Calculated properties

LaCu3O4 [#223], Fe-for-Cu substitution, 1/12 substitution; HSE06; cell spin magnetic moment 0.906 Bohr magnetons; maximum atom-resolved spin moment 3.282 Bohr magnetons
BaSrGa4O8 [#44], neutral Ga monovacancy, 28-atom supercell; r2SCAN+D3(BJ)-ATM; cell spin magnetic moment 3 Bohr magnetons; maximum atom-resolved spin moment 0.723 Bohr magnetons
Cs2Ag2HfSe4 [#21], Nb-for-Hf substitution, 1/4 substitution; PBEsol; cell spin magnetic moment 0.960 Bohr magnetons; maximum atom-resolved spin moment 0.511 Bohr magnetons
Rb5H3Cl2 [#12], neutral Rb monovacancy (12-fold site), 30-atom supercell; rev-vdW-DF2; cell spin magnetic moment 0.999 Bohr magnetons; maximum atom-resolved spin moment 0.069 Bohr magnetons
Fe2CoGe [F-43m], Zr substituting for Co, 1 in 8; PBEsol (remark: doubtful); cell spin magnetic moment 39.67 Bohr magnetons
Li3TaO4 [#13], neutral Li monovacancy (site 6 of 6), 48-atom supercell; TASK; cell spin magnetic moment 1 Bohr magnetons; maximum atom-resolved spin moment 0.168 Bohr magnetons
SrTa4O11 [#182], Pd-for-Ta substitution (site 1 of 2), 1/8 substitution; r2SCAN; cell spin magnetic moment 1 Bohr magnetons; maximum atom-resolved spin moment 0.260 Bohr magnetons
Rb4K2Fe2O5 [#8], neutral O monovacancy (site 3 of 3), 26-atom supercell; PBEsol; cell spin magnetic moment 2 Bohr magnetons; maximum atom-resolved spin moment 2.971 Bohr magnetons
SrBi2TiO6 [#146], Ge-for-Bi substitution (6-fold site), 1/6 substitution; r2SCAN; cell spin magnetic moment 1 Bohr magnetons; maximum atom-resolved spin moment 0.174 Bohr magnetons
NaInGe2O6 [#15], P-for-O substitution (2-fold site), 1/24 substitution; rMS-RPBEl; cell spin magnetic moment 1 Bohr magnetons; maximum atom-resolved spin moment 0.356 Bohr magnetons
LaSi2TaO8 [#82], Cl-for-O substitution (site 2 of 2), 1/32 substitution; vdW-DF-C09; cell spin magnetic moment 1 Bohr magnetons; maximum atom-resolved spin moment 0.530 Bohr magnetons
MgAl2O4 spinel, Hg-for-Al substitution, 1/16 substitution; HSE06; cell spin magnetic moment 1 Bohr magnetons; maximum atom-resolved spin moment 0.188 Bohr magnetons
H4CrO2Cl2 [C2/m], S substituting for O, 1 in 6; r2SCAN (remark: not the ground state); cell spin magnetic moment 12 Bohr magnetons; maximum atom-resolved spin moment 3.314 Bohr magnetons
ThFeH6 [#166], neutral Fe-on-Th antisite defect, 32-atom supercell; PBEsol; cell spin magnetic moment 4 Bohr magnetons; maximum atom-resolved spin moment 3.062 Bohr magnetons
InAsS4 [#82], Ru-for-As substitution, 1/5 substitution; WC; cell spin magnetic moment 1 Bohr magnetons; maximum atom-resolved spin moment 0.427 Bohr magnetons
SiO2 [P6322], Ir substituting for Si, 1 in 12; HLE17; cell spin magnetic moment 1 Bohr magnetons; maximum atom-resolved spin moment 0.658 Bohr magnetons
AgCrTiS4 [P2], Ta substituting for Ti (site 2 of 2), 1 in 4; r2SCAN+rVV10; cell spin magnetic moment 11 Bohr magnetons; maximum atom-resolved spin moment 2.788 Bohr magnetons
Ga7Te10 [#155], Mo-for-Te substitution (site 2 of 5), 1/20 substitution; r2SCAN; cell spin magnetic moment 4 Bohr magnetons; maximum atom-resolved spin moment 3.242 Bohr magnetons
In3Ga5P8 [#38], neutral P monovacancy (site 2 of 5), 32-atom supercell; r2SCAN; cell spin magnetic moment 0.937 Bohr magnetons; maximum atom-resolved spin moment 0.099 Bohr magnetons
CsMnO6At [#149], neutral Cu interstitial, 27-atom supercell; r2SCAN; cell spin magnetic moment 8 Bohr magnetons; maximum atom-resolved spin moment 2.697 Bohr magnetons
Rb2RhCo2S4 [#69], Fe-for-Co substitution, 1/8 substitution; r2SCAN; cell spin magnetic moment 13 Bohr magnetons; maximum atom-resolved spin moment 2.320 Bohr magnetons
Sn2GeS2Se4 [#12], Bi-for-Sn substitution, 1/6 substitution; RS-DDH (remark: doubtful); cell spin magnetic moment 0.001 Bohr magnetons; maximum atom-resolved spin moment 0.000 Bohr magnetons
Cs2NaAlF6 [Fm-3m], neutral Na-on-Al antisite, 40-atom cell; mTASK; cell spin magnetic moment 1.995 Bohr magnetons; maximum atom-resolved spin moment 0.217 Bohr magnetons
GaAl3P2As2 [#38], neutral As monovacancy, 32-atom supercell; LAK; cell spin magnetic moment 1 Bohr magnetons; maximum atom-resolved spin moment 0.081 Bohr magnetons
RbK2IrH6 [#225], neutral H monovacancy, 30-atom supercell; PBEsol; cell spin magnetic moment 1 Bohr magnetons; maximum atom-resolved spin moment 0.255 Bohr magnetons
AlB2N3 [Pm], neutral Al vacancy (site 2 of 2), 48-atom cell; r2SCAN; cell spin magnetic moment 1 Bohr magnetons; maximum atom-resolved spin moment 0.283 Bohr magnetons
Pb2ZrTiO6 [R3m], In substituting for Pb (site 2 of 2), 1 in 8; r2SCAN+rVV10; cell spin magnetic moment 1 Bohr magnetons; maximum atom-resolved spin moment 0.246 Bohr magnetons
CsCaSbCl6 [#149], Pb-for-Sb substitution, with 16.7% lead; LDA; cell spin magnetic moment 0.994 Bohr magnetons; maximum atom-resolved spin moment 0.083 Bohr magnetons
BC8 Si, substitutional Ga impurity, 1/64 substitution; PBEsol (remark: doubtful); cell spin magnetic moment 0.158 Bohr magnetons; maximum atom-resolved spin moment 0.014 Bohr magnetons
In2GaN3 [#115], neutral In monovacancy (site 2 of 3), 48-atom supercell; r2SCAN+D4; cell spin magnetic moment 3 Bohr magnetons; maximum atom-resolved spin moment 0.714 Bohr magnetons
X1-Lu2SiO5, H-for-O substitution (site 2 of 5), 1/20 substitution; HLE16; cell spin magnetic moment 0.999 Bohr magnetons; maximum atom-resolved spin moment 0.242 Bohr magnetons
Ge9Si5 [#8], neutral Ge monovacancy (site 1 of 9), 42-atom supercell; r2SCAN (remark: doubtful: the moment doesn't fit the electron count, so bands are partly filled on this k-mesh); cell spin magnetic moment 1.102 Bohr magnetons; maximum atom-resolved spin moment 0.156 Bohr magnetons